PET-OMAD-S (machine-learned potential) gives the neutral Cs vacancy (8-fold site) in Cs₂PSe₅ (P1̄, No. 2) (32-atom supercell, referenced to the pure elements) a formation energy E_f of 3.04 eV.

PBEsol gives the neutral La vacancy (next to 1 Ge, 3 Se and 2 Si) in La₆SiGe₂Se₃ (C2/m, No. 12) (36-atom supercell, referenced to the pure elements) a formation energy E_f of 5.17 eV.

rVV10 predicts that neutral Cu in an interstitial position in VPt₂Se₄Te₂ (C2/m, No. 12) (27-atom supercell, referenced to the pure elements) has a formation energy E_f of 0.44 eV.

HSE06 predicts that the neutral Sn vacancy in Ba₄SrSn₃O₁₂ (Im3̄m, No. 229) (40-atom supercell, referenced to the pure elements) (remark: doubtful: it includes the strain energy of another functional's geometry) has a formation energy E_f of 14.25 eV.

PBEsol+D3(BJ) gives the neutral Al vacancy (4-fold site) in theta-aluminum(III) oxide (O-rich environment, 30 atoms per supercell) (remark: doubtful: it includes the strain energy of another functional's geometry) a formation energy E_f of 4.77 eV.

r2SCAN+D3(BJ)-ATM gives the neutral O vacancy (next to 1 In) in Ba₂InO₃Br (P4/nmm, No. 129) (28-atom supercell, referenced to the pure elements) a formation energy E_f of 4.67 eV.

optB86b-vdW gives neutral H in an interstitial position in B-ditantalum pentoxide (Ta-rich environment, 28 atoms per supercell) (remark: doubtful: it includes the strain energy of another functional's geometry) a formation energy E_f of 0.97 eV.

PBEsol predicts that the neutral C vacancy (site 2 of 2) in Zr₈In₂C₃N₃ (P3̄m1, No. 164) (48-atom supercell, referenced to the pure elements) has a formation energy E_f of 2.57 eV.